Calculated properties

## cesium gold chloride CsAuCl2 [R-3m]
r²SCAN+rVV10 results
quadrupole coupling size (Cl): 34.7 MHz
highest NQR line (Cl): 17.4 MHz

## Zr6MoBi2 intermetallic [P-62m]
r2SCAN meta-GGA results
quadrupole coupling size (Bi): 24.0 MHz
highest NQR line (Bi): 4.00 MHz

## CsV(C2O4)2·6H2O [C2/m]
r²SCAN+U+rVV10 results
quadrupole coupling size (V): 10.5 MHz
highest NQR line (V): 2.11 MHz
field gradient Vzz (C): 3.73 ×10²¹ V/m²
field gradient's asymmetry (C): 0.49

## HfMnAu4 intermetallic [P4/mmm]
r2SCAN meta-GGA results
quadrupole coupling size (Mn): 5.06 MHz
highest NQR line (Mn): 1.52 MHz

## indium molybdenum oxide In2MoO6 [P42/mnm]
r2SCAN meta-GGA results
quadrupole coupling size (Mo): 2.23 MHz
highest NQR line (Mo): 0.668 MHz

## Ca4Rh2CuZn intermetallic [P-6m2]
r²SCAN+rVV10 results
quadrupole coupling size (Zn): 22.7 MHz
highest NQR line (Zn): 6.80 MHz

## niobium manganese phosphide NbMn4P2 [P42/mnm]
r2SCAN meta-GGA results
quadrupole coupling size (Mn): 28.9 MHz
highest NQR line (Mn): 8.58 MHz
field gradient Vzz (P): 3.07 ×10²¹ V/m²
field gradient's asymmetry (P): 0.19

## Gd5As2O10I [C2/m]
r2SCAN meta-GGA results
quadrupole coupling size (I): 255 MHz
highest NQR line (I): 76.3 MHz

## Ca2Zn15Al2 intermetallic [R-3m]
r2SCAN meta-GGA results
quadrupole coupling size (Al): 7.06 MHz
highest NQR line (Al): 2.12 MHz

## Ba2LaGeS5 [Cmc21]
r²SCAN+rVV10 results
quadrupole coupling size (Ge): 45.1 MHz
highest NQR line (Ge): 7.46 MHz

## Sr2PdCu3Sn4 intermetallic [P-4m2]
r2SCAN meta-GGA results
quadrupole coupling size (Pd): 31.5 MHz
highest NQR line (Pd): 9.46 MHz

## Zr2MnIr3 [R-3m]
r2SCAN meta-GGA results
quadrupole coupling size (Mn): 34.0 MHz
highest NQR line (Mn): 10.2 MHz

## Sc2HfCu intermetallic [P4/mmm]
r2SCAN meta-GGA results
quadrupole coupling size (Hf): 55.4 MHz
highest NQR line (Hf): 11.9 MHz
field gradient Vzz (Cu): -1.58 ×10²¹ V/m²
field gradient's asymmetry (Cu): 0.00
quadrupole coupling size (Cu): 8.38 MHz
highest NQR line (Cu): 4.19 MHz

## PrZn2Al2 intermetallic [I4/mmm]
r2SCAN meta-GGA results
quadrupole coupling size (Al): 5.97 MHz
highest NQR line (Al): 1.79 MHz

## MgNiIn4 intermetallic [I4/mcm]
r2SCAN meta-GGA results
quadrupole coupling size (In): 120 MHz
highest NQR line (In): 18.6 MHz

## Mg2InTaO6 [R3]
r2SCAN meta-GGA results
quadrupole coupling size (Ta): 674 MHz
highest NQR line (Ta): 144 MHz